Simulation summary

crystal, symmetry, system, functional, remark, result
HfZr3Co4 intermetallic, "Pmmm, no. 47", "neutral hafnium vacancy, calculated in a cell of 32 atoms", HSE06, -, density of states within about 0.4 eV of the Fermi level 0.676 states/eV per atom
yttrium scandium indium nitride Y2Sc3InN6, "Pm, no. 6", "neutral yttrium vacancy (site 1 of 2), calculated in a cell of 24 atoms", r2SCANh, "doubtful: the moment doesn't fit the electron count, so bands are partly filled on this k-mesh", theoretical widest gap near the Fermi level 1.255 eV; theoretical gap between filled and empty levels 0.000 eV; net spin moment of the cell 0.500 μB; largest spin moment on one atom 0.231 μB
Mg12AuIn3, P4/mmm, "Tl substituting for In (site 1 of 2), 1 in 6", WC, -, density of states within about 0.4 eV of the Fermi level 0.423 states/eV per atom
SnGe3S2Te2, "Cm, no. 8", -, GW (G0W0 from PBEsol), doubtful: the gap is so narrow that the bands may be crossed or inverted, theoretical band gap 0.1 eV
CsZn4P3, P4/mmm, "Ge substituting for P (8-fold site), 1 in 12", HSE06, -, theoretical widest gap near the Fermi level 0.595 eV; theoretical gap between filled and empty levels 0.000 eV
D022 VPt3, I4/mmm, "Sc substituting for Pt (site 2 of 2), 1 in 27", r2SCAN+D3(BJ)-ATM, -, substitution energy -1.7 eV
TaNb2W4Mo intermetallic, "Pmmm, no. 47", "zirconium dopant on a niobium site, sublattice concentration 1/8", r2SCAN, -, density of states within about 0.4 eV of the Fermi level 0.560 states/eV per atom
sodium lithium ruthenium oxide Na4LiRuO4, "C2, no. 5", -, HSE06, -, energy of formation -1.4 eV/atom
TiCo4Ni intermetallic, "F-43m, no. 216", -, PBEsol+DMFT, -, theoretical band gap 0.0 eV
Sc2NiAs, Amm2, "(010) surface, 5.5 Å film", HSE06, -, theoretical band gap 0.0 eV
Mg2SnGeN4, "Pmn2_1, no. 31", "copper dopant on a magnesium site, sublattice concentration 1/8", DD-RSH-CAM, doubtful, theoretical widest gap near the Fermi level 3.216 eV
CsInVCl6, P312, "neutral Cl vacancy, 27-atom cell, from the pure elements", HSE06, not the ground state; doubtful: it includes the strain energy of another functional's geometry, defect formation energy 3.5 eV